First-principles data

PET-OMAD-S (machine-learned potential) gives InAl3N4 [Cm] ([001] axis strained uniaxially by +1%) a volume of 11.7 Å3/atom.